First-principles data

compound, space group, case, theory, remark, vacuum work function [eV]
ScZrRuCo intermetallic, F-43m, "(110)-oriented surface, 6.7 Å thick film", HSE06, -, 4.1
zirconium tantalum nitride (Zr4TaN4), I4/m, "(001)-oriented surface, 9.2 Å thick film", r2SCAN+SOC, -, 2.9
manganese aluminum silicide (MnAlSi), I4mm, "(110)-oriented surface, 6.4 Å thick film", r2SCAN, doubtful, 4.2
VTeSe4, P-1, "nanosheet, 2L", rVV10, -, 5.1
Ta2WMn intermetallic, -, "slab model of the (100) surface, film thickness ~9 Å, {110}-oriented with respect to the parent cubic axes, Re in place of the outermost Mn", PBEsol, -, 4.9
Nb2Co7 intermetallic, -, "slab model of the (001) surface, thickness: approx. 12 Å", PBEsol, -, 5.0
BaCaAu2 intermetallic, P4/mmm, "(110)-oriented surface, 10.6 Å thick film", r2SCAN, -, 2.5
La3RuIn intermetallic, P63/mmc, "(10-10)-oriented surface, 19.5 Å thick film", r2SCAN, -, 3.0
NbCu2, P63/mmc, "(10-10) surface, 12.5 Å film", BEEF-vdW, -, 4.3
Fe5Al6, Immm, "(001) surface, 5.9 Å film", r2SCAN, doubtful, 4.7
Mn2CoZn intermetallic, F-43m, "(110)-oriented surface, 6.0 Å thick film", PBEsol, doubtful, 4.8
Rh2AgSn4 intermetallic, R-3m, "(10-11)-oriented surface, 3.6 Å thick film", TM, -, 4.3